At the SevenNet-l3i5 (machine-learned potential) level, Hf3Nb5Ru4 in I4/mmm (uniaxial strain ∥ [001]: +2%) (remark: without LO-TO splitting) shows a highest zone-center phonon of 166 cm⁻¹. According to DFT (PBEsol), Hf5Ta in P-62m (remark: without LO-TO splitting) has a highest zone-center phonon of 157 cm⁻¹. According to PET-MAD-S 1.6+D3(BJ) (machine-learned potential), In4AlAsBi4 in R3m (remark: without LO-TO splitting) has a highest zone-center phonon of 289 cm⁻¹. At the SevenNet-0 (machine-learned potential) level, ordered Hg0.75Zn0.25Se in I-42m (remark: without LO-TO splitting) shows a highest zone-center phonon of 174 cm⁻¹.